Computed values

tetragonal Rh5Ir3 (space group No. 123) / DFT (r2SCAN) / E_form: -0.02 eV atom⁻¹
orthorhombic ZrFe6Ga6 (space group No. 71) / DFT (r2SCAN) / E_form: -0.27 eV atom⁻¹
monoclinic LaY7Ta24N48 (space group No. 8) / r2SCANh / E_form: -1.38 eV atom⁻¹
Dy2Ir2Zn (space group Immm) / DFT (r2SCAN) / E_form: -0.89 eV atom⁻¹
cubic PdAsS (space group No. 198) / r2SCAN+rVV10 / E_form: -0.43 eV atom⁻¹
monoclinic Ca2CrMoO6 (space group No. 12) / r2SCAN+U / E_form: -2.72 eV atom⁻¹
tetragonal ordered Fe3Sn0.5Ge0.5 (space group No. 123) / DFT (r2SCAN) / E_form: 0.05 eV atom⁻¹
orthorhombic YbMnO3 (space group No. 62) / r2SCAN+U / E_form: -2.82 eV atom⁻¹
hexagonal RbSrBO3 (space group No. 194) / DFT (r2SCAN) / E_form: -2.69 eV atom⁻¹
cubic Mg2Ge / r2SCAN+rVV10 / E_form: -0.35 eV atom⁻¹; vs observed: formation enthalpy = -115 kJ/mol
orthorhombic Sc3Al2B2 (space group No. 65) / DFT (r2SCAN) / E_form: -0.64 eV atom⁻¹
hexagonal Ti2CSb (space group No. 194) / DFT (r2SCAN) / E_form: -0.77 eV atom⁻¹